Computed values

r²SCAN+rVV10 predicts that EtI adsorbed on bare Mo(110) (undissociated, 0.89 molecules/nm²) (remark: at best metastable, as a reacted form is lower in r2SCAN+rVV10) has a shortest I_ads–Mo_surf bond distance of 2.79 Å, a largest-magnitude change in I-C bond length on adsorption (signed) of 0.149 Å, a largest-magnitude change in C-H bond length on adsorption (signed) of 0.019 Å and a largest-magnitude change in C-C bond length on adsorption (signed) of -0.018 Å.